α-caesium lead chloride / DFT-PBEsol / ΔEf: -1.54 eV/atom